Calculated properties

formula & system & theory & result \\
\hline
zb-GaN:Ca,Sn with Ca on 12.5% and Sn on 12.5% of cation sites & no applied stress, one SQS realization with cell contents Ga$_{36}$Ca$_{6}$Sn$_{6}$N$_{48}$ & r2SCAN+rVV10 & mean net Bader charge of Ga 1.63 e; mean net Bader charge of Sn 1.98 e; mean net Bader charge of Ca 1.45 e; mean net Bader charge of N -1.65 e \\
vacancy-compensated Ga-doped Hf$_{0.5}$Zr$_{0.5}$O$_{2}$ in the antipolar Pbca structure, 12.5% Ga on cation sites, 3.12% V_O on O sites & in-plane lattice fixed to the polar phase's (001) plane at +2% biaxial strain, most stable orientation of this phase, one Hf$_{14}$Zr$_{14}$Ga$_{4}$O$_{62}$ special quasirandom structure & r2SCAN+rVV10 & mean net Bader charge of Ga 2.00 e; mean net Bader charge of Hf 2.72 e; mean net Bader charge of Zr 2.68 e; mean net Bader charge of O -1.35 e \\